| formula | case | method | remark | result |
|---|---|---|---|---|
| α-cristobalite SiO2(101) with 4.9 single silanols per nm² | etch step (*O)SiF(CH3)2 + HF(g) + NH3(g) → *OH + NH3(g) + SiF2(CH3)2(g) (HF breaking the last Si-O back bond, with NH3 as the proton's relay), 1.63 nm² cell | HSE06-D3(BJ)//r2SCAN+rVV10 with a CCSD(T) cluster correction | r2SCAN+rVV10 missed its lab check on barriers; a barrierless path may exist; a higher saddle may lie on the way | saddle-point energy relative to the separated-reactant asymptote -0.60 eV; Ea,rev (from adsorbed products) 0.42 eV |
| Si₄₀C₄₄H₆₀ model of a-SiC:H at 42 at% H | reaction Si-CH3 + CH3OH → Si-OCH3 + CH4 of one molecule with one Si-CH3 bond, lowest found in a search over such bonds | r2SCAN on r2SCAN+rVV10 geometries | barely checked against measurements; the glass is a bond-switching model; probably about 0.2 eV too low, to judge by coupled cluster on molecules | energy of the activated complex relative to the free gas and the bare glass 2.04 eV |